RPBE predicts that SiO2 (P3121) (α-quartz structure, in uniaxial strain normal to (11-20), lateral lattice held) (remark: past the peak, where the crystal may have given way) has a true stress σ at a tensile strain of 26.2% of 30.7 GPa.
r2SCAN with HSE06 band edges gives a Be dopant on a Ga site in β-Ga2O3 (Wyckoff position 4i, 4-fold coordinated by O, average bond length 1.85 Å) (remark: a further charge may be stable; this method missed its lab check) a highest thermodynamically stable charge state of 1 e and a lowest value of q among the stable charge states of -1 e.
B3LYP-D4/C-PCM with 12 explicit outer waters predicts that [Sb(OH)6]⁻(aq) (octahedral, S = 0) has an average antimony–hydroxide bond distance of 2.022 angstrom, a mean number of H-bonds donated by the solute to the outer waters of 6 and an average number of solute–outer water hydrogen bonds with the solute as acceptor of 8.7.
RPBE at r2SCAN's lattice predicts that N at an interstitial site in cubic In2O3 (defect charge +2, C1 point symmetry) has an average N–O bond length over 2 bonds to the defect N of 1.359 angstrom.
RPBE on r2SCAN geometries gives a single Ta vacancy in amorphous Ta50Si20N30 (site average) (remark: not checked against measurements; a learned potential made the glass; sites were chosen for an easy hop of the host's atom) a vacancy formation energy relative to bulk Ta of 1.17 eV.
r2SCAN on r2SCAN+rVV10 geometries gives a freestanding (011)-oriented HfO2 thin film 8 cation layers thick, cut from the ferroelectric orthorhombic Pca2_1 phase (polar axis: c, adsorbate: O as peroxide, atoms added per face per cell: 3, cell area: 37 Å²) (remark: not checked against measurements; includes the effect of the field from its faces' net charge) a surface excess energy per unit area relative to the parent crystal and gaseous O2 at 0 K, averaged over both sides of 2.508 J/m2 and an energy with respect to the bulk monoclinic (P21/c) phase and isolated O2 at 0 K of 788.4 meV per cation.
B2GP-PLYP-D3(BJ)//ωB97X-D3(BJ) predicts that gaseous GaMe2F (name: fluorodimethylgallium) has a vertical ionization potential of 10.31 eV.
rev-vdW-DF2 gives the reaction AlH(CH3)* → Al(CH3)* + H* on Al/Rh-terminated RhAl(110) (remark: this method missed its lab check; a bond is so stretched that an adsorbate may be little more than its pieces) an Ea from the adsorbed reactant of 0.03 eV.
harmonic transition-state theory on r2SCAN+rVV10//rev-vdW-DF2 gives C2H6* → C2H5* + H* on Co/Si-terminated CoSi(100) (remark: the same calculation in rev-vdW-DF2 missed its lab check on barriers; the slab's lower magnetic state isn't used) a log10(kf/s⁻¹) at 200 °C of 5.7, a log10(kf/s⁻¹) at 300 °C of 6.8, a log10(kf/s⁻¹) at 400 °C of 7.6, a log₁₀(k_−1/s⁻¹), reverse step, per site with θ = 1 for each reacting adsorbate, T = 300 °C of 8.3 and a log10 of the reactive sticking coefficient at 300 °C of -4.1.
HSE06 predicts that Fe at an interstitial site in 4H-SiC (4H polytype, charge -1, spin 1/2, about C1 symmetry, nucleus: Si with 4 C at 1.87 to 1.95 Å and 1 Fe at 2.25 Å, 2.25 Å from the atom with the most spin) (remark: the isotropic part lacks core polarization) has a ²⁹Si a_iso of 10.8 MHz and a b(²⁹Si) (A∥ = a + 2b) of -1.15 MHz.
r2SCAN with HSE06 band edges predicts that As at an interstitial site in alpha-Al2O3 (remark: a lower state may be missing; the guest may have taken a host atom's site; a further charge may be stable) has a highest thermodynamically stable charge state of 5 e and a lowest value of q among the stable charge states of -3 e.
r2SCAN+rVV10 predicts that pseudomorphic Co on monolayer h-BN (remark: this method missed its lab check on wetting; the reference is hcp Co, though this method puts fcc lower) has a layer 1 addition energy per atom, relative to the equilibrium bulk metal (negative: wets) of 1.59 eV, an energy change per atom on transferring metal from its unstrained bulk to monolayer 2 of -0.21 eV, an energy change per atom on transferring metal from its unstrained bulk to monolayer 3 of 0.07 eV and a difference in surface energy between the 1 ML-covered and clean substrate, film atoms referenced to the bulk metal of 4.72 J/m2.
r2SCAN predicts that Ti-doped wurtzite Zn0.67Mg0.33O with Ti on 2.08% of cation sites and charge-compensating vacancies on 2.08% of cation sites (zero stress, one Zn30Mg16TiO48 special quasirandom structure (SQS)) (remark: not checked against measurements) has a longitudinal acoustic velocity along c (open circuit) of 6.47 km/s.
r2SCAN+rVV10 gives the reaction NH2* + benzaldehyde → N=C7H6* + H2O on amorphous Si3N4 film surface with NH2 and NH site densities of 4.3 and 4.3 nm⁻², respectively (lateral cell area: 1.16 nm²) (remark: not checked against measurements; its edge-sharing tetrahedra may be unusually reactive; one patch of a glass that a learned potential made; the slab has a lower form) a reaction energy to the adsorbed products, relative to the separated reactants of -0.74 eV, an energy of the separated products relative to the separated reactants of -0.10 eV and a desorption energy of the gaseous by-product of 0.64 eV.
optB88-vdW//r2SCAN+rVV10 predicts that the reaction [C4H9S]* + TaCl5 → Cl* + [C4H9S]TaCl4 at a full inhibitor layer of butanethiol (bound by BuSH → C4H9S* + ½ H2; 6.1 per nm²), less one molecule per cell, on clean (111) surface of copper (lateral cell area: 1.48 nm²) (remark: not checked against measurements; from a constrained structure, not a true saddle; the top may be a constrained point on the way into the layer) has a TS energy relative to separated reactants of 0.22 eV.
PBEsol on HSE06 geometries gives a Si dangling bond (backed by three O) (charge 0; spin moment 1 μB; 6.1 Å into the amorphous SiO2 from the interface; nearest its centre are Si at 0.0 Å, O at 1.6 Å and O at 1.6 Å) in a stack of nitrided SiO2/Si(110) (remark: atoms' shifts narrowly missed their lab check; one small model of the interface) a defect-induced initial-state ΔEB(Si 2p) for one atom at a distance of 0.0 Å from the defect center of 0.26 eV, a defect-induced ΔEB(O 1s) (initial state, averaged over 3 atoms 1.6 Å from the defect center) of 0.11 eV, a defect-induced initial-state ΔEB(Si 2p) for one atom at a distance of 3.0 Å from the defect center of 0.03 eV, a defect-induced ΔEB(Si 2p) (initial state, averaged over 2 atoms 3.1 Å from the defect center) of 0.02 eV, a defect-induced initial-state ΔEB(O 1s) for one atom at a distance of 3.2 Å from the defect center of 0.02 eV and a defect-induced ΔEB(O 1s) (initial state, averaged over 2 atoms 3.5 Å from the defect center) of 0.01 eV.